Computed values

| compound | symmetry | system | functional | remark | result |
|---|---|---|---|---|---|
| Li2HgGeS2Se2 | Fmm2 | -1% equibiaxial strain in (001) | CHGNet 0.3.0 (machine-learned potential) | - | energy relative to the unstrained cell 0.408 meV/atom; mean in-plane stress, positive in tension -0.271 GPa |
| Rh5PtNi4 | P3m1 | -3.6% [0001] uniaxial strain | SevenNet-0 (machine-learned potential) | - | energy relative to the unstrained cell 13.43 meV/atom; uniaxial stress, positive in tension -8.851 GPa |
| Rb2CaSe2O8 | R-3m | -2.25% biaxial strain parallel to (0001), zero out-of-plane strain | PET-OMat-S (machine-learned potential) | - | energy relative to the unstrained cell 5.001 meV/atom; mean in-plane stress, positive in tension -2.301 GPa |
| Ba3Au2Zn2P4 | P-3m1 | -2% biaxial strain in the (0001) plane | optPBE-vdW | doubtful | energy relative to the unstrained cell 7.322 meV/atom |
| Sr4Te3S | Pm-3m | -1% uniaxial strain along [001] | PET-OMat-S (machine-learned potential) | - | energy relative to the unstrained cell 0.903 meV/atom; uniaxial stress, positive in tension -0.822 GPa |
| Sr2Zn2As3 | C2/m | -1.2% equibiaxial strain in (001) | DFT (PBEsol) | - | energy relative to the unstrained cell 2.661 meV/atom; mean in-plane stress, positive in tension -1.382 GPa |
| hexagonal vanadium disilicide | - | uniaxially strained by +2% along [0001], zero transverse strain | PET-OMat-S (machine-learned potential) | - | energy relative to the unstrained cell 6.210 meV/atom; uniaxial stress, positive in tension 7.523 GPa |
| NaLi2Rh3S6 | R-3 | -0.8% [0001] uniaxial strain | SevenNet-l3i5 (machine-learned potential) | - | energy relative to the unstrained cell 0.251 meV/atom; uniaxial stress, positive in tension -0.607 GPa |
| chalcopyrite CuBSe2 | - | -4.5% biaxial strain parallel to (001), zero out-of-plane strain | PET-MAD-S 1.6+D3(BJ) (machine-learned potential) | - | energy relative to the unstrained cell 52.44 meV/atom; mean in-plane stress, positive in tension -12.69 GPa |
| SiGe5N8 | Pm | under +5.4% shear between [001] and [010] | r2SCAN meta-GGA | - | energy relative to the unstrained cell 8.479 meV/atom; shear stress 4.157 GPa |
| Sr5Ag | P4/mmm | +2% biaxial strain parallel to (100), zero out-of-plane strain | HSE06 hybrid DFT | doubtful | energy relative to the unstrained cell 4.304 meV/atom |
| Cd2Zn3S3Se2 | R3m | +1.6% [0001] uniaxial strain | DFT (PBEsol) | - | energy relative to the unstrained cell 1.580 meV/atom; uniaxial stress, positive in tension 1.501 GPa |